r2SCAN meta-GGA gives HfWSe4 in P2/m (+1.5% biaxial strain in the (001) plane) a density of states within about 0.2 eV of the Fermi level of 0.564 states/eV per atom.
HSE06 hybrid DFT gives Na2VS2F in C2/m, #12 ([010], [100] shear strain component = +2.25%) a magnetic moment of 0.00 μB per atom.
r2SCAN+SOC gives CaLaIn4 in F-43m a formation energy of -0.53 eV per atom.
r2SCAN meta-GGA predicts that MnCO3 in P2/c, #13 (moments aligned ↑↑↓) has a magnetic moment of 0.33 μB per atom.